Task: estimate the r2SCAN on HSE06 geometries result for Co in an interstitial position in monoclinic HfO2 (spin-1/2 center with charge 0 and roughly C1 symmetry).
Answer: total net spin on cobalt atoms 1.27 electrons, total net spin on hafnium atoms -0.23 electrons and total net spin on oxygen atoms -0.04 electrons